Computed values

[r²SCAN+rVV10] β-Si3N4(0001) with 6.0 OH and 6.0 NH per nm², after adsorbing 1.3 HCl per nm², 1.50 nm² cell (remark: a rebuilt layer, which a real surface needn't reach; the starting surface has a lower form): shift of the vacuum level from the unmodified surface, relative to the potential deep in the slab = 0.03 eV
[rev-vdW-DF2] OCHC(C)CHO* dissociation into CCCHO* and HCO* on Ir(100) (remark: not checked against measurements): surface reaction energy ΔE, each adsorbate in its own cell = -0.12 eV
[HSE06 ΔSCF on r²SCAN+rVV10 geometries] bare GaN(10-10), surface Ga atom (bonded to 3 N, and to Cl of the adsorbate; 0.1 Å below the adsorbate-free surface's top heavy atom; one of 2 alike) beside intact adsorbed ZrCl4, coverage 1.01 per nm² (remark: its lab check passed, but had no case like this): E_B(Ga 2p3/2) − E_B(substrate Ga 2p3/2) = 1.05 eV
[r²SCAN+rVV10] wurtzite GaN with Sr on 8.33% of the cation sites and Sn on 8.33% of the cation sites, stress-free, one quasi-random Ga40Sr4Sn4N48 cell, single domain (remark: not checked against measurements): elastic stiffness C11 = 294 GPa, elastic stiffness C12 = 124 GPa, elastic stiffness C13 = 100 GPa, elastic stiffness C33 = 315 GPa, elastic stiffness C44 = 78 GPa
[RPBE//rev-vdW-DF2] H2O adsorbed on Ru(10-15) precovered with 2,3-dimethylbutadiene at 1.2 molecules per nm², 1.69 nm² cell, dmbd: 2,3-dimethylbutadiene (remark: the same calculation in rev-vdW-DF2 missed its lab check on clean surfaces; the clean surface's cell may differ in width): change in adsorption energy relative to the clean surface (positive = weaker binding) = 0.07 eV
[HSE06 + transition-state theory with a kT/h prefactor] silicon dangling bond with three oxygen back bonds near the interface between SiO2 and Si(001) (model 2), 2.6 Å into the amorphous SiO2 from interface 1, total charge 0, reaction: Si• + NH3 → Si-NH2 + H (remark: one path at one site in one model; the bonds that change differ from those named; the released atom ends up bonded, not free; only one step of a longer route, starting from an intermediate; not checked against measurements): log10(k_rev/s⁻¹) with zero-point energy correction at 125 °C = 1.1, log10(k_rev/s⁻¹) with zero-point energy correction at 400 °C = 6.2
[binary-encounter-Bethe (BEB) theory on G0W0 levels//ωB97X-D3(BJ)] gaseous MoCl3(PMe3)2, name: trichlorobis(trimethylphosphine)molybdenum (remark: not checked against measurements): total electron-impact ionization cross section Q_ion(50 eV) = 43.9 Å², total electron-impact ionization cross section Q_ion(70 eV) = 45.1 Å², total electron-impact ionization cross section Q_ion(100 eV) = 42.9 Å², total electron-impact ionization cross section Q_ion(200 eV) = 32.9 Å², total electron-impact ionization cross section Q_ion(500 eV) = 18.7 Å², total electron-impact ionization cross section Q_ion(1000 eV) = 11.2 Å²
[HSE06 on r²SCAN geometries] Mo2C in Pbcn, Ti migration by the interstitial mechanism, axes a < c < b (remark: not checked against measurements; a hybrid on so coarse a k-mesh is unreliable in a metal): diffusion barrier along [001] = 0.98 eV
[B2GP-PLYP-D3(BJ)//ωB97X-D3(BJ)] the gas-phase dissociative electron attachment e⁻ + La(iPr-fmd)3 → La(iPr-fmd)2⁻ + iPr-fmd, iPr-fmd: N,N'-diisopropylformamidinato (remark: not checked against measurements): thermochemical onset at 0 K = 5.08 eV
[harmonic transition-state theory on RPBE//rev-vdW-DF2] the reaction Pt(CH3)3(Cp)* → Pt(cyclo[CCHCHCHCH])(CH3)3* + H* on Si-terminated PtSi(011) (axes b < a < c) precovered with 17.7 Pt per nm², 1.58 nm² cell (remark: an adsorbed state may be short-lived; the surface itself rearranges; may be too fast, as any rise to the separated fragments isn't counted): log10 k_fwd (s⁻¹) at 200 °C = 4.7, log10 k_fwd (s⁻¹) at 300 °C = 6.3, log10 k_fwd (s⁻¹) at 400 °C = 7.4
[a collision-limit estimate on ωB97M-V//PBE0-D3(BJ)] gas-phase reaction WCp2H2 → WCpH2 + Cp (remark: not checked against measurements; unsure, as CCSD(T) disagrees; a ground state's spin is unsure): log10(k∞,max/s⁻¹) at 200 °C = -33.6, log10(k∞,max/s⁻¹) at 300 °C = -23.7, log10(k∞,max/s⁻¹) at 400 °C = -16.7
[rev-vdW-DF2] a bilayer of ZrSSe (Se-Zr-S from the bottom) on ZrS2 sliding from AbC AbC to AbC BcA stacking, sites lettered from the bottom, anions in capitals, strained to a common lattice (remark: not checked against measurements; sensitive to the choice of valence shells): interlayer binding energy, AbC AbC stacking = 19.93 meV Å⁻², ΔE_slide out of AbC AbC stacking = 34.36 meV per unit cell, sliding barrier per unit area out of AbC AbC stacking = 2.922 meV Å⁻², sliding barrier relative to AbC BcA stacking = 2.49 meV per unit cell, ideal interlayer shear strength for sliding from AbC AbC stacking = 527 MPa